adsorbate-free Co (0001) facet, surface Co atom (bonded to 9 Co, and to F of the adsorbate; 0.1 Å above the adsorbate-free surface's top heavy atom; one of 7 alike) beside reacted SF6 (split into F4S (on Co) and 2 × F (on Co)), at a coverage of 1.19/nm² by r2SCAN ΔSCF on r2SCAN+rVV10 geometries (remark: its lab check passed, but had no case like this; its calibration, in a metal, may not carry over; other products may be lower; about the mean of a spin-split line) → Co 2p3/2 core-level binding energy (CLBE, Fermi-level reference, aligned to one measured peak) 778.30 eV
bare CoSi2(111), ending in a Si-Co-Si trilayer, surface Co atom (bonded to 7 Si, and to Cl of the adsorbate; 0.5 Å below the adsorbate-free surface's top heavy atom; one of 2 alike) beside reacted Cl2 (split into 2 × Cl (on Co and Si)), coverage 0.91 per nm² by r2SCAN ΔSCF on r2SCAN+rVV10 geometries (remark: its lab check passed, but had no case like this; its calibration, in a metal, may not carry over; other products may be lower) → Co 2p3/2 core-level binding energy (CLBE, Fermi-level reference, aligned to one measured peak) 778.23 eV